DFT results

InAl3Sb2As2 (No. 38) by DFT (PBEsol) (remark: doubtful: the gap is so narrow that the bands may be inverted) → electron effective mass m* 0.07 m0
Al3GaSe8 (No. 1) by r2SCAN+D3(BJ) → electron effective mass m* 0.33 m0